Computed values

formula & space group & case & functional & result \\
\hline
hafnium palladium indium antimonide (Hf$_2$Pd$_2$InSb) & I-42d & (100) facet, top layer half a plane of Pd, then Hf$_2$InSb, from the bulk band edges & HSE06 & CBM depth below vacuum 3.8 eV \\
Si (silicon) & - & (Ge$_{Si}$–Co$_{i}$) defect complex & HSE06 & binding energy E$_b$ for (Ge$_{Si}$-Co$_{i}$)[+] from Ge$_{Si}$[0] + Co$_{i}$[+] (positive = bound) -0.01 eV \\